DFT results

The band of the O-H stretch of hydrogen-bonded OH bonded to Ge (one mode per cell) at the reacting site after the step Ge-O-H* + HfCl4 → Ge-O-HfCl3* + HCl (earlier: GeCl4 binds at O-H and loses Cl as HCl, then H2O replaces the grafted group's Cl with OH, releasing HCl (three times)) on α-cristobalite SiO2(101) surface with 4.9 single silanol groups per nm² (1.6 nm² surface cell) was studied in PBEsol (remark: not checked against measurements; the product may have lower forms), where its absolute IR intensity A per cell (E-field perpendicular to the surface) equals 10 km/mol.
Within HSE06, a S substitutional on O next to a Si substitutional on Hf in m-HfO2 (charge -1, spin 1/2, on the O site with 4 Hf at a mean 2.20 Å, about C1 symmetry, nucleus: O with 1 Si at 1.66 Å and 2 Hf at 2.10 to 2.19 Å, 1.66 Å from the atom with the most spin) (remark: this charge is never the stable one) is found to have a smallest-magnitude principal value of the ¹⁷O hyperfine tensor of -45.3 MHz, an intermediate-magnitude principal value of the ¹⁷O hyperfine tensor of -45.8 MHz, a principal component of A(¹⁷O) with the largest absolute value of -58.9 MHz and a core-polarisation term of the isotropic ¹⁷O HFCC of 2.46 MHz.